First-principles data

HSE predicts that cubic WRu2Zn in Fm-3m (pressurized to 5 GPa) has a volume of 13.7 A^3/atom.
WC gives ScPdAs in F-43m a volume of 18.6 A^3/atom.
rev-vdW-DF2 gives monoclinic AlB3N4 in Pm (-1% axial strain in the [001] direction) a volume of 7.6 A^3/atom.
GGA-PBEsol gives orthorhombic BaPb2F6 in Immm a volume of 17.8 A^3/atom.